{"compound": "CsCl-type CoSi", "space_group": "Pm-3m", "system": "Au substituting for Co, 3.7% Au", "method": "r2SCAN meta-GGA", "a [angstrom]": 2.782, "average distance from the dopant site to its 8 nearest neighbors [angstrom]": 2.532, "atomic volume change ΔΩ/Ω0 [%]": 2.047}
{"compound": "MgGa5AlN2P5", "space_group": "P1", "system": "far pair", "method": "r2SCAN meta-GGA", "a [angstrom]": 6.341, "unit cell dimension b [angstrom]": 7.194, "cell parameter along the c axis [angstrom]": 11.88, "shortest Mg–Mg distance [angstrom]": 5.416}
{"compound": "Mg3Y3Au2Al", "space_group": "P31m", "method": "r2SCAN meta-GGA", "remark": "doubtful: the k-mesh, or the interpolation on it, may be too coarse", "a [angstrom]": 7.788, "cell parameter along the c axis [angstrom]": 3.933}
{"compound": "Sc5PSe4", "space_group": "I4/m", "method": "r2SCAN meta-GGA", "a [angstrom]": 8.632, "cell parameter along the c axis [angstrom]": 5.411}
{"compound": "Tl4SiS4", "space_group": "Cc", "system": "Cd-on-Tl substitution (site 1 of 4), 1 in 16", "method": "HSE06 hybrid DFT", "a [angstrom]": 13.31, "unit cell dimension b [angstrom]": 11.41, "cell parameter along the c axis [angstrom]": 7.742, "average distance from the dopant site to its 9 nearest neighbors [angstrom]": 3.342, "atomic volume change ΔΩ/Ω0 [%]": -0.374}
{"compound": "Ti2Ag", "space_group": "I4/mmm", "system": "Cu-on-Ag substitution, 1 in 9", "method": "r2SCAN meta-GGA", "a [angstrom]": 2.938, "cell parameter along the c axis [angstrom]": 11.74, "average distance from the dopant site to its 12 nearest neighbors [angstrom]": 2.878, "atomic volume change ΔΩ/Ω0 [%]": -1.139}
{"compound": "Sr3GeO5", "space_group": "I4/mcm", "system": "Si-on-Ge substitution, 1 in 4", "method": "r2SCAN meta-GGA", "a [angstrom]": 6.879, "cell parameter along the c axis [angstrom]": 11.13, "average distance from the dopant site to its 4 nearest neighbors [angstrom]": 1.637, "atomic volume change ΔΩ/Ω0 [%]": -0.999}
{"compound": "CsCl-type CoFe", "system": "Be-on-Co substitution, 1 in 16", "method": "r2SCAN meta-GGA", "a [angstrom]": 2.829, "average distance from the dopant site to its 8 nearest neighbors [angstrom]": 2.443, "atomic volume change ΔΩ/Ω0 [%]": -0.563}
{"compound": "Pd5Sn", "space_group": "R32", "system": "Li substituting for Pd (next to 10 Pd and 2 Sn), 1 in 20", "method": "r2SCAN meta-GGA", "a [angstrom]": 4.832, "cell parameter along the c axis [angstrom]": 13.87, "average distance from the dopant site to its 12 nearest neighbors [angstrom]": 2.788, "atomic volume change ΔΩ/Ω0 [%]": -0.363}
{"compound": "beta-gallia", "space_group": "C2/m", "system": "As-on-Ga substitution (4-fold site), 1 in 12", "method": "HSE06 hybrid DFT", "a [angstrom]": 12.34, "unit cell dimension b [angstrom]": 3.038, "cell parameter along the c axis [angstrom]": 5.999, "average distance from the dopant site to its 4 nearest neighbors [angstrom]": 1.953, "atomic volume change ΔΩ/Ω0 [%]": 2.554}
{"compound": "CdHg3Zn4S8", "space_group": "P3m1", "system": "Al-on-Zn substitution (site 2 of 4), 1 in 12", "method": "r2SCAN meta-GGA", "a [angstrom]": 3.985, "cell parameter along the c axis [angstrom]": 26.54, "average distance from the dopant site to its 4 nearest neighbors [angstrom]": 2.316, "atomic volume change ΔΩ/Ω0 [%]": 1.128}
{"compound": "NbPt9Zn2", "space_group": "P4/mmm", "system": "Al-on-Zn substitution, 1 in 4", "method": "r2SCAN meta-GGA", "a [angstrom]": 3.930, "cell parameter along the c axis [angstrom]": 11.69, "average distance from the dopant site to its 12 nearest neighbors [angstrom]": 2.768, "atomic volume change ΔΩ/Ω0 [%]": 0.012}